crystal; space group; system; method; remark; result
tetragonal CrFeNi₆; P4/mmm; Pt_Ni (next to 2 Cr, 2 Fe and 8 Ni), site fraction 1/24; r2SCAN+rVV10; -; "electronic density of states near the Fermi level (within about 0.4 eV) 0.830 states/eV per atom; near-E_F spin polarization 11.32 %; net spin magnetic moment per cell 38.38 Bohr magnetons; maximum site-projected spin moment 3.231 Bohr magnetons"
Zr6VNiO2; Amm2; -; PBEsol; -; "electronic density of states near the Fermi level (within about 0.4 eV) 0.831 states/eV per atom; near-E_F spin polarization -3.33 %; maximum site-projected spin moment 0.343 Bohr magnetons; alloy formation enthalpy from the Cmcm parent compounds Zr₃NiO and Zr₃VO -1.514 meV per atom"
tetragonal Au₇CuAl₂; I4/mmm; V_Al (q = 0), 30-atom host supercell; r2SCAN+D3(BJ); -; electronic density of states near the Fermi level (within about 0.4 eV) 0.306 states/eV per atom
cubic W₄AlSe₈; F4̄3m; Br_Se (4-fold site), site fraction 1/16; GFN1-xTB (tight binding); -; electronic density of states near the Fermi level (within about 0.4 eV) 0.540 states/eV per atom
orthorhombic La₂Pt₃InSi₄; C222; As_Si (site 3 of 3), site fraction 1/12; HSE06; -; electronic density of states near the Fermi level (within about 0.4 eV) 0.243 states/eV per atom
C14 Laves phase UNi₂; -; U_Ni (q = 0) (site 2 of 2), 36-atom host supercell; PBEsol; doubtful; "electronic density of states near the Fermi level (within about 0.4 eV) 1.849 states/eV per atom; net spin magnetic moment per cell 11.61 Bohr magnetons; maximum site-projected spin moment 1.099 Bohr magnetons"
monoclinic PtTa₂Te₆; C2/m; -; r2SCAN+rVV10; -; electronic density of states near the Fermi level (within about 0.4 eV) 0.250 states/eV per atom
cubic TaMn₄Rh; F4̄3m; Ru_Rh, site fraction 1/4; AM05; doubtful: the average over energy may be far from the value at the Fermi level itself, and can even change the other way; electronic density of states near the Fermi level (within about 0.4 eV) 1.291 states/eV per atom
hexagonal LaPd₆Si₄; P6̄m2; Al_Si (9-fold site), site fraction 1/12; PBEsol; -; electronic density of states near the Fermi level (within about 0.4 eV) 0.427 states/eV per atom
B2 PdAl; -; Bi_Pd, site fraction 1/16; MS-PBEl; -; electronic density of states near the Fermi level (within about 0.4 eV) 0.288 states/eV per atom
cubic TiCr₂; Fd3̄m; Rh_Ti, site fraction 1/8; WC; -; electronic density of states near the Fermi level (within about 0.4 eV) 0.901 states/eV per atom
La4Ge3; I-43d; -; optB88-vdW; doubtful; electronic density of states near the Fermi level (within about 0.4 eV) 0.546 states/eV per atom